1. spinel cadmium thiochromite (space group Fd-3m), non-spin-polarized: LAK (remark: doubtful: it includes the strain energy of another functional's geometry) total energy with respect to the ferromagnetically initialized calculation 2589 meV per Cr atom